DFT results

* ZnSiO3 in C2/m, (100) surface, 17.8 Å film: MACE-MPA-0 (machine-learned potential) surface energy 1.44 J/m2
* CoSi2 in I4/mmm, Al substituting for Si, under -1.2% of biaxial strain in the (001) plane, 1 in 16: GGA-PBEsol density of states within about 0.4 eV of the Fermi level 0.404 states/eV per atom